Sr3Ga2O6 (101) surface (I4/mmm, no. 139), 11.3 Å thick film | vdW-DF2 (remark: doubtful: it includes the strain energy of another functional's geometry) | surface energy 0.79 J/m²
Zr4Cu3AuAlGa3 (R3m, no. 160) | r²SCAN+SOC | density of states within about 0.4 eV of the Fermi level 0.169 states/eV per atom | energy of mixing from Zr4Au4AlGa3 and Zr4Cu4AlGa3 in the P-43m structure 10.76 meV/atom